Calculated properties

tetragonal BaAg2InSe4 (I-42m) by r²SCAN → N(E) within ~0.2 eV of EF 0.330 states/eV per atom
orthorhombic Ti2VPt (Ama2) by r²SCAN+rVV10 → N(E) within ~0.4 eV of EF 0.867 states/eV per atom, enthalpy of mixing ΔH_mix from the Pm-3n end members Ti3Pt and V3Pt -15.59 meV atom⁻¹
tetragonal BaTiO3 (P4mm) by HSE → calculated widest band gap in the vicinity of the Fermi level 3.321 eV, calculated energy of the lowest unoccupied state relative to the highest occupied state 3.321 eV; vs experiment: band gap 3.3 eV
triclinic Ba3Pt3Ga (P-1), point defect La_Ba (next to 2 Ga and 6 Pt), site fraction 1/12 by GGA-PBEsol → N(E) within ~0.4 eV of EF 0.472 states/eV per atom